Relaxed structures from a DFT study of adsorbed atomic Br on the (0001) surface of Ru (P63/mmc); unreconstructed, on the vicinal (01-19) surface with terraces 10.5 Å wide on average, between A and B steps in turn, one Br per 8.1 Å of step

They can include metastable forms, forms that only their symmetry keeps from distorting, and reference structures, such as a clean host or a free molecule. Many lattices were held, and may come from another functional.

A slab (1 Br and 138 Ru atoms), relaxed in PBEsol with the first 69 atoms held:
139
Lattice="8.0601 0 0 4.0301 21.3647 0 0 0 24.2" pbc="T T F"
Ru 2.687 12.112 5.488
Ru 5.373 12.112 5.488
Ru 8.06 12.112 5.488
Ru 1.343 1.81 5.565
Ru 4.03 1.81 5.565
Ru 6.717 1.81 5.565
Ru 4.03 14.392 5.949
Ru 6.717 14.392 5.949
Ru 9.403 14.392 5.949
Ru 2.687 4.09 6.026
Ru 5.373 4.09 6.026
Ru 8.06 4.09 6.026
Ru 5.373 16.673 6.41
Ru 8.06 16.673 6.41
Ru 10.747 16.673 6.41
Ru 1.343 6.371 6.487
Ru 4.03 6.371 6.487
Ru 6.717 6.371 6.487
Ru 2.687 8.651 6.949
Ru 5.373 8.651 6.949
Ru 8.06 8.651 6.949
Ru 4.03 18.954 6.872
Ru 6.717 18.954 6.872
Ru 9.403 18.954 6.872
Ru 5.373 21.234 7.333
Ru 8.06 21.234 7.333
Ru 10.747 21.234 7.333
Ru 4.03 10.932 7.41
Ru 6.717 10.932 7.41
Ru 9.403 10.932 7.41
Ru 2.687 2.15 7.794
Ru 5.373 2.15 7.794
Ru 8.06 2.15 7.794
Ru 2.687 13.213 7.871
Ru 5.373 13.213 7.871
Ru 8.06 13.213 7.871
Ru 1.343 4.431 8.255
Ru 4.03 4.431 8.255
Ru 6.717 4.431 8.255
Ru 4.03 15.493 8.332
Ru 6.717 15.493 8.332
Ru 9.403 15.493 8.332
Ru 2.687 6.711 8.717
Ru 5.373 6.711 8.717
Ru 8.06 6.711 8.717
Ru 5.373 17.774 8.793
Ru 8.06 17.774 8.793
Ru 10.747 17.774 8.793
Ru 4.03 8.992 9.178
Ru 6.717 8.992 9.178
Ru 9.403 8.992 9.178
Ru 4.03 20.054 9.255
Ru 6.717 20.054 9.255
Ru 9.403 20.054 9.255
Ru 2.687 11.272 9.639
Ru 5.373 11.272 9.639
Ru 8.06 11.272 9.639
Ru 1.343 0.97 9.716
Ru 4.03 0.97 9.716
Ru 6.717 0.97 9.716
Ru 4.03 13.553 10.1
Ru 6.717 13.553 10.1
Ru 9.403 13.553 10.1
Ru 2.687 3.251 10.177
Ru 5.373 3.251 10.177
Ru 8.06 3.251 10.177
Ru 5.373 15.834 10.562
Ru 8.06 15.834 10.562
Ru 10.747 15.834 10.562
Ru 1.345 5.531 10.635
Ru 4.029 5.531 10.635
Ru 6.717 5.531 10.635
Ru 4.029 18.12 11.01
Ru 6.717 18.122 11.009
Ru 9.405 18.12 11.01
Ru 2.687 7.817 11.094
Ru 5.371 7.818 11.092
Ru 8.062 7.818 11.092
Ru 5.375 20.414 11.494
Ru 8.059 20.414 11.494
Ru 10.747 20.413 11.492
Ru 4.032 10.109 11.561
Ru 6.717 10.117 11.56
Ru 9.401 10.109 11.561
Ru 2.687 1.312 11.967
Ru 5.373 1.309 11.963
Ru 8.061 1.309 11.963
Ru 2.687 12.393 12.029
Ru 5.374 12.379 12.046
Ru 8.06 12.379 12.046
Ru 1.345 3.587 12.427
Ru 4.028 3.587 12.427
Ru 6.717 3.586 12.422
Ru 4.032 14.651 12.517
Ru 6.717 14.656 12.513
Ru 9.402 14.651 12.517
Ru 2.687 5.861 12.882
Ru 5.374 5.855 12.873
Ru 8.059 5.855 12.873
Ru 5.375 16.931 12.942
Ru 8.059 16.931 12.942
Ru 10.747 16.926 12.948
Ru 4.034 8.145 13.325
Ru 6.717 8.139 13.315
Ru 9.4 8.145 13.325
Ru 4.032 19.215 13.395
Ru 6.717 19.213 13.397
Ru 9.402 19.215 13.395
Ru 2.687 10.442 13.762
Ru 5.385 10.452 13.808
Ru 8.049 10.452 13.808
Ru 1.344 0.159 13.879
Ru 4.03 0.159 13.879
Ru 6.717 0.161 13.883
Ru 4.036 12.756 14.223
Ru 6.717 12.752 14.213
Ru 9.397 12.756 14.223
Ru 2.687 2.432 14.271
Ru 5.378 2.422 14.269
Ru 8.056 2.422 14.269
Ru 5.376 15.002 14.648
Ru 8.058 15.002 14.648
Ru 1.34 4.691 14.728
Ru 4.033 4.691 14.728
Ru 6.717 4.661 14.721
Ru 10.747 15.022 14.65
Ru 4.031 17.317 15.101
Ru 6.717 17.311 15.098
Ru 9.402 17.317 15.101
Ru 2.687 6.995 15.165
Ru 5.374 7.014 15.155
Ru 8.059 7.014 15.155
Ru 5.375 19.469 15.5
Ru 8.058 19.469 15.5
Ru 10.747 19.469 15.496
Ru 4.056 9.128 15.626
Ru 9.378 9.128 15.626
Ru 6.717 9.159 15.58
Br 2.687 11.296 16.341

A slab (1 Br and 138 Ru atoms), relaxed in PBEsol with the first 69 atoms held:
139
Lattice="8.0601 0 0 4.0301 21.3647 0 0 0 24.2" pbc="T T F"
Ru 2.687 12.112 5.488
Ru 5.373 12.112 5.488
Ru 8.06 12.112 5.488
Ru 1.343 1.81 5.565
Ru 4.03 1.81 5.565
Ru 6.717 1.81 5.565
Ru 4.03 14.392 5.949
Ru 6.717 14.392 5.949
Ru 9.403 14.392 5.949
Ru 2.687 4.09 6.026
Ru 5.373 4.09 6.026
Ru 8.06 4.09 6.026
Ru 5.373 16.673 6.41
Ru 8.06 16.673 6.41
Ru 10.747 16.673 6.41
Ru 1.343 6.371 6.487
Ru 4.03 6.371 6.487
Ru 6.717 6.371 6.487
Ru 2.687 8.651 6.949
Ru 5.373 8.651 6.949
Ru 8.06 8.651 6.949
Ru 4.03 18.954 6.872
Ru 6.717 18.954 6.872
Ru 9.403 18.954 6.872
Ru 5.373 21.234 7.333
Ru 8.06 21.234 7.333
Ru 10.747 21.234 7.333
Ru 4.03 10.932 7.41
Ru 6.717 10.932 7.41
Ru 9.403 10.932 7.41
Ru 2.687 2.15 7.794
Ru 5.373 2.15 7.794
Ru 8.06 2.15 7.794
Ru 2.687 13.213 7.871
Ru 5.373 13.213 7.871
Ru 8.06 13.213 7.871
Ru 1.343 4.431 8.255
Ru 4.03 4.431 8.255
Ru 6.717 4.431 8.255
Ru 4.03 15.493 8.332
Ru 6.717 15.493 8.332
Ru 9.403 15.493 8.332
Ru 2.687 6.711 8.717
Ru 5.373 6.711 8.717
Ru 8.06 6.711 8.717
Ru 5.373 17.774 8.793
Ru 8.06 17.774 8.793
Ru 10.747 17.774 8.793
Ru 4.03 8.992 9.178
Ru 6.717 8.992 9.178
Ru 9.403 8.992 9.178
Ru 4.03 20.054 9.255
Ru 6.717 20.054 9.255
Ru 9.403 20.054 9.255
Ru 2.687 11.272 9.639
Ru 5.373 11.272 9.639
Ru 8.06 11.272 9.639
Ru 1.343 0.97 9.716
Ru 4.03 0.97 9.716
Ru 6.717 0.97 9.716
Ru 4.03 13.553 10.1
Ru 6.717 13.553 10.1
Ru 9.403 13.553 10.1
Ru 2.687 3.251 10.177
Ru 5.373 3.251 10.177
Ru 8.06 3.251 10.177
Ru 5.373 15.834 10.562
Ru 8.06 15.834 10.562
Ru 10.747 15.834 10.562
Ru 1.344 5.532 10.637
Ru 4.03 5.532 10.636
Ru 6.716 5.532 10.637
Ru 4.03 18.119 11.019
Ru 6.715 18.125 11.013
Ru 9.405 18.125 11.013
Ru 2.686 7.82 11.092
Ru 5.374 7.82 11.092
Ru 8.06 7.823 11.092
Ru 5.373 20.41 11.495
Ru 8.06 20.426 11.478
Ru 10.747 20.41 11.495
Ru 4.03 10.113 11.559
Ru 6.716 10.116 11.558
Ru 9.404 10.116 11.558
Ru 2.686 1.315 11.969
Ru 5.374 1.315 11.969
Ru 8.06 1.313 11.97
Ru 2.689 12.379 12.035
Ru 5.371 12.379 12.035
Ru 8.06 12.378 12.034
Ru 1.341 3.588 12.425
Ru 4.03 3.586 12.424
Ru 6.719 3.588 12.425
Ru 4.03 14.653 12.512
Ru 6.72 14.653 12.511
Ru 9.401 14.653 12.511
Ru 2.686 5.865 12.874
Ru 5.374 5.865 12.874
Ru 8.06 5.867 12.875
Ru 5.378 16.928 12.944
Ru 10.742 16.928 12.944
Ru 8.06 16.928 12.952
Ru 4.03 8.138 13.32
Ru 6.716 8.142 13.321
Ru 9.404 8.142 13.321
Ru 4.03 19.202 13.421
Ru 6.722 19.22 13.399
Ru 9.398 19.22 13.399
Ru 2.687 10.462 13.822
Ru 5.373 10.462 13.822
Ru 8.06 10.466 13.825
Ru 1.347 0.158 13.862
Ru 4.03 0.162 13.868
Ru 6.713 0.158 13.862
Ru 4.03 12.744 14.205
Ru 6.72 12.736 14.204
Ru 9.4 12.736 14.204
Ru 2.684 2.432 14.27
Ru 5.376 2.432 14.27
Ru 8.06 2.431 14.273
Ru 5.375 14.992 14.646
Ru 8.06 14.972 14.644
Ru 10.746 14.992 14.646
Ru 1.341 4.693 14.726
Ru 4.03 4.695 14.723
Ru 6.72 4.693 14.726
Ru 4.03 17.254 15.089
Ru 6.716 17.332 15.099
Ru 9.405 17.332 15.099
Ru 2.687 7.009 15.161
Ru 5.373 7.009 15.161
Ru 8.06 7.013 15.161
Ru 5.367 19.444 15.548
Ru 10.753 19.444 15.548
Ru 8.06 19.488 15.504
Ru 4.03 9.167 15.581
Ru 6.717 9.168 15.584
Ru 9.403 9.168 15.584
Br 4.03 20.158 17.514

A slab (1 Br and 138 Ru atoms), relaxed in PBEsol with the first 69 atoms held:
139
Lattice="8.0601 0 0 4.0301 21.3647 0 0 0 24.2" pbc="T T F"
Ru 2.687 12.112 5.488
Ru 5.373 12.112 5.488
Ru 8.06 12.112 5.488
Ru 1.343 1.81 5.565
Ru 4.03 1.81 5.565
Ru 6.717 1.81 5.565
Ru 4.03 14.392 5.949
Ru 6.717 14.392 5.949
Ru 9.403 14.392 5.949
Ru 2.687 4.09 6.026
Ru 5.373 4.09 6.026
Ru 8.06 4.09 6.026
Ru 5.373 16.673 6.41
Ru 8.06 16.673 6.41
Ru 10.747 16.673 6.41
Ru 1.343 6.371 6.487
Ru 4.03 6.371 6.487
Ru 6.717 6.371 6.487
Ru 2.687 8.651 6.949
Ru 5.373 8.651 6.949
Ru 8.06 8.651 6.949
Ru 4.03 18.954 6.872
Ru 6.717 18.954 6.872
Ru 9.403 18.954 6.872
Ru 5.373 21.234 7.333
Ru 8.06 21.234 7.333
Ru 10.747 21.234 7.333
Ru 4.03 10.932 7.41
Ru 6.717 10.932 7.41
Ru 9.403 10.932 7.41
Ru 2.687 2.15 7.794
Ru 5.373 2.15 7.794
Ru 8.06 2.15 7.794
Ru 2.687 13.213 7.871
Ru 5.373 13.213 7.871
Ru 8.06 13.213 7.871
Ru 1.343 4.431 8.255
Ru 4.03 4.431 8.255
Ru 6.717 4.431 8.255
Ru 4.03 15.493 8.332
Ru 6.717 15.493 8.332
Ru 9.403 15.493 8.332
Ru 2.687 6.711 8.717
Ru 5.373 6.711 8.717
Ru 8.06 6.711 8.717
Ru 5.373 17.774 8.793
Ru 8.06 17.774 8.793
Ru 10.747 17.774 8.793
Ru 4.03 8.992 9.178
Ru 6.717 8.992 9.178
Ru 9.403 8.992 9.178
Ru 4.03 20.054 9.255
Ru 6.717 20.054 9.255
Ru 9.403 20.054 9.255
Ru 2.687 11.272 9.639
Ru 5.373 11.272 9.639
Ru 8.06 11.272 9.639
Ru 1.343 0.97 9.716
Ru 4.03 0.97 9.716
Ru 6.717 0.97 9.716
Ru 4.03 13.553 10.1
Ru 6.717 13.553 10.1
Ru 9.403 13.553 10.1
Ru 2.687 3.251 10.177
Ru 5.373 3.251 10.177
Ru 8.06 3.251 10.177
Ru 5.373 15.834 10.562
Ru 8.06 15.834 10.562
Ru 10.747 15.834 10.562
Ru 1.342 5.533 10.635
Ru 4.031 5.533 10.635
Ru 6.717 5.532 10.638
Ru 4.028 18.125 11.015
Ru 6.717 18.125 11.018
Ru 9.405 18.125 11.015
Ru 2.687 7.82 11.094
Ru 5.373 7.823 11.092
Ru 8.061 7.823 11.092
Ru 5.374 20.41 11.49
Ru 8.06 20.41 11.49
Ru 10.747 20.409 11.489
Ru 4.029 10.114 11.557
Ru 6.717 10.115 11.557
Ru 9.404 10.114 11.557
Ru 2.687 1.325 11.967
Ru 5.375 1.311 11.976
Ru 8.058 1.311 11.976
Ru 2.687 12.38 12.032
Ru 5.372 12.377 12.034
Ru 8.061 12.377 12.034
Ru 1.345 3.591 12.424
Ru 4.028 3.591 12.424
Ru 6.717 3.587 12.431
Ru 4.03 14.652 12.507
Ru 6.717 14.651 12.509
Ru 9.404 14.652 12.507
Ru 2.687 5.866 12.873
Ru 5.373 5.872 12.875
Ru 8.06 5.872 12.875
Ru 5.369 16.922 12.941
Ru 8.064 16.922 12.941
Ru 10.747 16.918 12.954
Ru 4.031 8.143 13.322
Ru 6.717 8.143 13.321
Ru 9.403 8.143 13.322
Ru 4.036 19.213 13.42
Ru 6.717 19.218 13.412
Ru 9.398 19.213 13.42
Ru 2.687 10.466 13.823
Ru 5.372 10.462 13.821
Ru 8.062 10.462 13.821
Ru 1.329 0.171 13.86
Ru 4.045 0.171 13.86
Ru 6.717 0.153 13.869
Ru 4.029 12.732 14.204
Ru 6.717 12.739 14.201
Ru 9.405 12.732 14.204
Ru 5.385 2.448 14.268
Ru 8.049 2.448 14.268
Ru 2.687 2.461 14.274
Ru 5.374 14.984 14.643
Ru 8.06 14.984 14.643
Ru 10.747 14.96 14.645
Ru 1.341 4.702 14.727
Ru 4.032 4.702 14.727
Ru 6.717 4.699 14.726
Ru 4.017 17.299 15.1
Ru 6.717 17.276 15.089
Ru 9.416 17.299 15.1
Ru 2.687 7.014 15.162
Ru 5.372 7.017 15.165
Ru 8.062 7.017 15.165
Ru 10.747 19.463 15.517
Ru 4.03 9.172 15.586
Ru 6.717 9.174 15.582
Ru 9.403 9.172 15.586
Ru 5.374 19.384 15.554
Ru 8.06 19.384 15.554
Br 6.717 21.359 16.409

A slab (1 Br and 138 Ru atoms), relaxed in PBEsol with the first 69 atoms held:
139
Lattice="8.0601 0 0 4.0301 21.3647 0 0 0 24.2" pbc="T T F"
Ru 2.687 12.112 5.488
Ru 5.373 12.112 5.488
Ru 8.06 12.112 5.488
Ru 1.343 1.81 5.565
Ru 4.03 1.81 5.565
Ru 6.717 1.81 5.565
Ru 4.03 14.392 5.949
Ru 6.717 14.392 5.949
Ru 9.403 14.392 5.949
Ru 2.687 4.09 6.026
Ru 5.373 4.09 6.026
Ru 8.06 4.09 6.026
Ru 5.373 16.673 6.41
Ru 8.06 16.673 6.41
Ru 10.747 16.673 6.41
Ru 1.343 6.371 6.487
Ru 4.03 6.371 6.487
Ru 6.717 6.371 6.487
Ru 2.687 8.651 6.949
Ru 5.373 8.651 6.949
Ru 8.06 8.651 6.949
Ru 4.03 18.954 6.872
Ru 6.717 18.954 6.872
Ru 9.403 18.954 6.872
Ru 5.373 21.234 7.333
Ru 8.06 21.234 7.333
Ru 10.747 21.234 7.333
Ru 4.03 10.932 7.41
Ru 6.717 10.932 7.41
Ru 9.403 10.932 7.41
Ru 2.687 2.15 7.794
Ru 5.373 2.15 7.794
Ru 8.06 2.15 7.794
Ru 2.687 13.213 7.871
Ru 5.373 13.213 7.871
Ru 8.06 13.213 7.871
Ru 1.343 4.431 8.255
Ru 4.03 4.431 8.255
Ru 6.717 4.431 8.255
Ru 4.03 15.493 8.332
Ru 6.717 15.493 8.332
Ru 9.403 15.493 8.332
Ru 2.687 6.711 8.717
Ru 5.373 6.711 8.717
Ru 8.06 6.711 8.717
Ru 5.373 17.774 8.793
Ru 8.06 17.774 8.793
Ru 10.747 17.774 8.793
Ru 4.03 8.992 9.178
Ru 6.717 8.992 9.178
Ru 9.403 8.992 9.178
Ru 4.03 20.054 9.255
Ru 6.717 20.054 9.255
Ru 9.403 20.054 9.255
Ru 2.687 11.272 9.639
Ru 5.373 11.272 9.639
Ru 8.06 11.272 9.639
Ru 1.343 0.97 9.716
Ru 4.03 0.97 9.716
Ru 6.717 0.97 9.716
Ru 4.03 13.553 10.1
Ru 6.717 13.553 10.1
Ru 9.403 13.553 10.1
Ru 2.687 3.251 10.177
Ru 5.373 3.251 10.177
Ru 8.06 3.251 10.177
Ru 5.373 15.834 10.562
Ru 8.06 15.834 10.562
Ru 10.747 15.834 10.562
Ru 1.342 5.531 10.645
Ru 4.031 5.531 10.645
Ru 6.717 5.531 10.634
Ru 4.029 18.119 11.009
Ru 6.717 18.12 11.009
Ru 9.405 18.119 11.009
Ru 2.687 7.82 11.096
Ru 5.372 7.822 11.09
Ru 8.061 7.822 11.09
Ru 5.372 20.417 11.496
Ru 8.061 20.417 11.496
Ru 10.747 20.408 11.493
Ru 4.03 10.116 11.556
Ru 6.717 10.118 11.554
Ru 9.403 10.116 11.556
Ru 2.687 1.3 11.968
Ru 5.37 1.312 11.968
Ru 8.064 1.312 11.968
Ru 2.687 12.384 12.035
Ru 5.372 12.383 12.034
Ru 8.061 12.383 12.034
Ru 1.338 3.587 12.426
Ru 4.036 3.587 12.426
Ru 6.717 3.59 12.43
Ru 4.03 14.654 12.512
Ru 6.717 14.656 12.512
Ru 9.404 14.654 12.512
Ru 2.687 5.879 12.881
Ru 5.384 5.874 12.884
Ru 8.049 5.874 12.884
Ru 5.373 16.926 12.94
Ru 8.061 16.926 12.94
Ru 10.747 16.924 12.943
Ru 4.031 8.146 13.32
Ru 9.402 8.146 13.32
Ru 6.717 8.151 13.322
Ru 4.033 19.209 13.395
Ru 6.717 19.213 13.397
Ru 9.4 19.209 13.395
Ru 2.687 10.476 13.819
Ru 5.375 10.474 13.819
Ru 8.058 10.474 13.819
Ru 1.339 0.146 13.872
Ru 4.035 0.146 13.872
Ru 6.717 0.163 13.886
Ru 4.031 12.739 14.204
Ru 6.717 12.742 14.202
Ru 9.402 12.739 14.204
Ru 2.687 2.418 14.276
Ru 5.408 2.412 14.267
Ru 8.026 2.412 14.267
Ru 5.374 14.996 14.647
Ru 8.059 14.996 14.647
Ru 1.328 4.7 14.738
Ru 4.045 4.7 14.738
Ru 6.717 4.695 14.723
Ru 10.747 14.994 14.651
Ru 4.028 17.306 15.097
Ru 6.717 17.305 15.096
Ru 9.405 17.306 15.097
Ru 5.378 7.039 15.162
Ru 8.056 7.039 15.162
Ru 2.687 7.057 15.165
Ru 5.373 19.457 15.5
Ru 8.061 19.457 15.5
Ru 10.747 19.464 15.496
Ru 4.034 9.191 15.58
Ru 6.717 9.188 15.583
Ru 9.4 9.191 15.58
Br 2.687 3.564 16.578

A slab (1 Br and 138 Ru atoms), relaxed in PBEsol with the first 69 atoms held:
139
Lattice="8.0601 0 0 4.0301 21.3647 0 0 0 24.2" pbc="T T F"
Ru 2.687 12.112 5.488
Ru 5.373 12.112 5.488
Ru 8.06 12.112 5.488
Ru 1.343 1.81 5.565
Ru 4.03 1.81 5.565
Ru 6.717 1.81 5.565
Ru 4.03 14.392 5.949
Ru 6.717 14.392 5.949
Ru 9.403 14.392 5.949
Ru 2.687 4.09 6.026
Ru 5.373 4.09 6.026
Ru 8.06 4.09 6.026
Ru 5.373 16.673 6.41
Ru 8.06 16.673 6.41
Ru 10.747 16.673 6.41
Ru 1.343 6.371 6.487
Ru 4.03 6.371 6.487
Ru 6.717 6.371 6.487
Ru 2.687 8.651 6.949
Ru 5.373 8.651 6.949
Ru 8.06 8.651 6.949
Ru 4.03 18.954 6.872
Ru 6.717 18.954 6.872
Ru 9.403 18.954 6.872
Ru 5.373 21.234 7.333
Ru 8.06 21.234 7.333
Ru 10.747 21.234 7.333
Ru 4.03 10.932 7.41
Ru 6.717 10.932 7.41
Ru 9.403 10.932 7.41
Ru 2.687 2.15 7.794
Ru 5.373 2.15 7.794
Ru 8.06 2.15 7.794
Ru 2.687 13.213 7.871
Ru 5.373 13.213 7.871
Ru 8.06 13.213 7.871
Ru 1.343 4.431 8.255
Ru 4.03 4.431 8.255
Ru 6.717 4.431 8.255
Ru 4.03 15.493 8.332
Ru 6.717 15.493 8.332
Ru 9.403 15.493 8.332
Ru 2.687 6.711 8.717
Ru 5.373 6.711 8.717
Ru 8.06 6.711 8.717
Ru 5.373 17.774 8.793
Ru 8.06 17.774 8.793
Ru 10.747 17.774 8.793
Ru 4.03 8.992 9.178
Ru 6.717 8.992 9.178
Ru 9.403 8.992 9.178
Ru 4.03 20.054 9.255
Ru 6.717 20.054 9.255
Ru 9.403 20.054 9.255
Ru 2.687 11.272 9.639
Ru 5.373 11.272 9.639
Ru 8.06 11.272 9.639
Ru 1.343 0.97 9.716
Ru 4.03 0.97 9.716
Ru 6.717 0.97 9.716
Ru 4.03 13.553 10.1
Ru 6.717 13.553 10.1
Ru 9.403 13.553 10.1
Ru 2.687 3.251 10.177
Ru 5.373 3.251 10.177
Ru 8.06 3.251 10.177
Ru 5.373 15.834 10.562
Ru 8.06 15.834 10.562
Ru 10.747 15.834 10.562
Ru 1.346 5.534 10.635
Ru 4.027 5.534 10.635
Ru 6.717 5.53 10.635
Ru 4.029 18.12 11.009
Ru 6.717 18.122 11.008
Ru 9.405 18.12 11.009
Ru 2.687 7.817 11.101
Ru 5.371 7.825 11.097
Ru 8.062 7.825 11.097
Ru 5.375 20.415 11.494
Ru 8.058 20.415 11.494
Ru 10.747 20.414 11.494
Ru 4.029 10.114 11.564
Ru 6.717 10.117 11.553
Ru 9.405 10.114 11.564
Ru 2.687 1.312 11.966
Ru 5.373 1.311 11.968
Ru 8.061 1.311 11.968
Ru 2.687 12.382 12.039
Ru 5.372 12.381 12.034
Ru 8.062 12.381 12.034
Ru 1.34 3.589 12.43
Ru 4.033 3.589 12.43
Ru 6.717 3.58 12.425
Ru 4.031 14.654 12.514
Ru 6.717 14.658 12.51
Ru 9.403 14.654 12.514
Ru 2.687 5.856 12.883
Ru 5.373 5.867 12.874
Ru 8.061 5.867 12.874
Ru 5.373 16.928 12.941
Ru 8.061 16.928 12.941
Ru 10.747 16.926 12.944
Ru 4.036 8.135 13.319
Ru 6.717 8.145 13.318
Ru 9.397 8.135 13.319
Ru 4.031 19.213 13.396
Ru 6.717 19.213 13.397
Ru 9.402 19.213 13.396
Ru 2.687 10.483 13.816
Ru 5.387 10.474 13.827
Ru 8.046 10.474 13.827
Ru 1.342 0.162 13.881
Ru 4.031 0.162 13.881
Ru 6.717 0.159 13.884
Ru 4.03 12.74 14.205
Ru 6.717 12.746 14.204
Ru 9.403 12.74 14.205
Ru 2.687 2.424 14.269
Ru 5.373 2.421 14.273
Ru 8.061 2.421 14.273
Ru 5.377 14.999 14.649
Ru 8.057 14.999 14.649
Ru 1.336 4.687 14.721
Ru 4.038 4.687 14.721
Ru 6.717 4.699 14.725
Ru 10.747 14.995 14.651
Ru 4.03 17.308 15.097
Ru 6.717 17.309 15.097
Ru 9.404 17.308 15.097
Ru 2.687 6.984 15.175
Ru 5.406 6.989 15.156
Ru 8.028 6.989 15.156
Ru 5.373 19.465 15.499
Ru 8.061 19.465 15.499
Ru 10.747 19.463 15.498
Ru 4.044 9.218 15.572
Ru 6.717 9.169 15.572
Ru 9.389 9.218 15.572
Br 2.687 8.164 17.457
